crystal & system & theory & remark & result \\
\hline
clean Si(111)-2×2 with adatoms & band of the antisymmetric Sn-H stretch of SnH3 bonded to Si (2 modes per cell) at the reacting site after the step SnH4(g) → SnH3* + H* (at an adatom and the nearest rest atom (bare Si and bare Si)), A$_{cell}$ = 1.5 nm² & r²SCAN+rVV10 & not checked against measurements; this method's intensities are noisy on Si and Ge, and weak ones by twofold or more; the product may have lower forms & integrated IR absorption intensity per cell, polarised along the surface normal 0.0 km/mol \\
amorphous SiO$_2$ with a surface OH density of 4.1 nm⁻² & band of the Si-O stretch of O bonded to Hf and Si (the higher in wavenumber of 2 such; one mode per cell) at the reacting site after the step O-H* + O-Hf(NEtMe)3* → (O)2Hf(NEtMe)2* + HNEtMe (earlier: Hf(NEtMe)4 binds at O-H and loses NEtMe as HNEtMe), A$_{cell}$ = 1.5 nm² & DFT (PBEsol) & not checked against measurements; one small patch, and a learned potential made the glass; the product may have lower forms; rough, from few k-points & IR intensity per cell summed over both in-plane directions 77 km/mol \\
β-Si3N4(0001) with 6.0 NH2 and 6.0 NH per nm² & band of the umbrella of CH3 bonded to N (mixed with the antisymmetric deformation of CH3 bonded to Si; 2 modes per cell) at the reacting site after the step N-H* + SiMe3(NMe2) → N-SiMe2(NMe2)* + CH4, 1.5 nm² cell & rev-vdW-DF2 & not checked against measurements; the product may have lower forms & integrated IR absorption intensity per cell, polarised along the surface normal 1.3 km/mol \\